Calculated properties

DFT-PBE gives AlNb2Mo3Co7 (R3m) (remark: doubtful) an enthalpy of formation of -0.12 eV/atom.
DFT-PBE predicts that Al4ZrC4 (P-3m1) (-3% uniaxial strain along [1-100], other dimensions held) has a computed bandgap energy of 0.00 eV.